{"formula": "c-Ge (Fd-3m) at a substitutional O doping level of 6.8×10²⁰ cm⁻³ (atomic fraction 1.56%)", "case": "periodic array of neutral dopants, at the undoped r2SCAN lattice, site symmetry mm2, no spin-orbit coupling, conduction band edge taken at L", "xc": "HSE06 on r²SCAN geometries", "remark": "not checked against measurements; another form is close in energy, and other methods may prefer it", "shift of the lowest VBM sublevel (doped − undoped) [eV]": -0.275, "Bloch spectral weight of the lowest level of the split VBM [%]": 17, "doping-induced shift of the second-lowest VBM-derived level [eV]": -0.163, "spectral weight (SW) of the second lowest of the levels split from the top of the valence band [%]": 29, "doping-induced shift of the third-lowest level into which the valence band edge splits [eV]": -0.015, "spectral weight of the third-lowest level of the split top of the valence band [%]": 28}
{"formula": "Bi-doped ZnO (P63mc, 1.39% of Zn sites substituted, 5.9×10²⁰ cm⁻³)", "case": "periodic dopants in charge state q = 0, undoped lattice parameters from r2SCAN, w/o SOC", "xc": "TASK on r²SCAN geometries", "remark": "not checked against measurements", "shift of the lowest VBM sublevel (doped − undoped) [eV]": -0.263, "Bloch spectral weight of the lowest level of the split VBM [%]": 12, "doping-induced shift of the second-lowest VBM-derived level [eV]": 0.030, "spectral weight (SW) of the second lowest of the levels split from the top of the valence band [%]": 84}
{"formula": "F-43m CdTe containing 9.0×10²⁰ cm⁻³ of Cu_Cd defects (6.25% of Cd sites)", "case": "periodic doping, neutral charge state, lattice vectors held at pristine r2SCAN+rVV10 values, SOC off", "xc": "DFT-r2SCAN", "remark": "not checked against measurements", "shift of the lowest VBM sublevel (doped − undoped) [eV]": -0.510, "Bloch spectral weight of the lowest level of the split VBM [%]": 10, "doping-induced shift of the second-lowest VBM-derived level [eV]": 0.182, "spectral weight (SW) of the second lowest of the levels split from the top of the valence band [%]": 86}
{"formula": "2H-MoSe2 (P63/mmc) with P on 1% of the Se sites (3.2×10²⁰ cm⁻³)", "case": "bulk layered crystal, periodic array of neutral dopants, at the undoped r2SCAN+rVV10 lattice, no spin-orbit coupling", "xc": "LAK on r²SCAN+rVV10 geometries", "remark": "not checked against measurements", "energy shift on doping of the lowest component of the split valence band maximum in the minority-spin channel [eV]": -0.378, "spectral weight of the lowest-lying minority-spin level derived from the valence-band edge [%]": 9, "energy shift on doping of the second-lowest component of the split valence band maximum in the minority-spin channel [eV]": 0.076, "minority-spin spectral weight of the second-lowest level of the split valence band edge [%]": 90}
{"formula": "Cd-substituted AlP (F-43m, Al-site dopant fraction 6.25%, dopant concentration 1.5×10²¹ cm⁻³)", "case": "periodic dopants in charge state q = 0, undoped lattice parameters from r2SCAN, w/o SOC", "xc": "LAK on r²SCAN geometries", "remark": "not checked against measurements", "shift of the lowest VBM sublevel (doped − undoped) [eV]": -0.469, "Bloch spectral weight of the lowest level of the split VBM [%]": 21, "doping-induced shift of the second-lowest VBM-derived level [eV]": 0.249, "spectral weight (SW) of the second lowest of the levels split from the top of the valence band [%]": 75}
{"formula": "Si (Fd-3m) with Mn on 0.781% of the Si sites (3.9×10²⁰ cm⁻³)", "case": "periodic array of neutral dopants, at the undoped r2SCAN lattice, no spin-orbit coupling", "xc": "DFT-r2SCAN", "remark": "not checked against measurements; the valence band edge is ill-defined", "energy of the lowest majority-spin VBM-derived level relative to the undoped VBM [eV]": -0.142, "spectral weight of the lowest level of the split valence band edge (majority spin) [%]": 74, "energy shift on doping of the second-lowest component of the split valence band maximum in the majority-spin channel [eV]": 0.668, "VBM spectral weight in the second lowest of its split levels (majority spin) [%]": 24}
{"formula": "F-43m AlP containing 7.6×10²⁰ cm⁻³ of Si_P defects (3.12% of P sites)", "case": "neutral dopants in a periodic supercell, lattice constants fixed at the undoped r2SCAN values, -43m site symmetry, without SOC", "xc": "DFT-r2SCAN", "remark": "not checked against measurements; another form is close in energy, and other methods may prefer it; its carriers are neither clearly free nor bound; the valence band edge is ill-defined", "energy shift on doping of the lowest component of the split valence band maximum in the minority-spin channel [eV]": -0.246, "spectral weight of the lowest-lying minority-spin level derived from the valence-band edge [%]": 43, "energy shift on doping of the second-lowest component of the split valence band maximum in the minority-spin channel [eV]": 0.358, "minority-spin spectral weight of the second-lowest level of the split valence band edge [%]": 55}
{"formula": "Si₃Ge:N (P-4m2, [N] = 2.5×10²⁰ cm⁻³, 0.694% of Si sites)", "case": "ordered alloy, neutral dopants repeated periodically, site with 4 Si neighbors, r2SCAN lattice constants of the undoped host, site symmetry m (Cs), SOC neglected", "xc": "DFT-r2SCAN", "remark": "not checked against measurements", "energy of the lowest majority-spin VBM-derived level relative to the undoped VBM [eV]": -0.063, "spectral weight of the lowest level of the split valence band edge (majority spin) [%]": 9, "energy shift on doping of the second-lowest component of the split valence band maximum in the majority-spin channel [eV]": -0.021, "VBM spectral weight in the second lowest of its split levels (majority spin) [%]": 48, "doping-induced shift of the third-lowest split valence-band-edge level (majority spin) [eV]": 0.033, "spectral weight of the third-lowest VBM-derived level (majority spin) [%]": 38}